Computed values

crystal & system & functional & remark & nitrogen–host closest-approach distance [angstrom] & CN of N \\
\hline
additional N atom in a-Ta$_{50}$C$_{25}$N$_{25}$ & mean across simulation cells, at the energetically most favorable site & r²SCAN & a most stable site has a host atom moved to another place, and a lower one may have been missed; a learned potential made the glass & 2.04 & 5 \\
an extra N atom in amorphous Ru72B28 & mean over cells, at the highest saddle of the easiest endless path & r²SCAN & a learned potential made the glass & 1.78 & 5.3 \\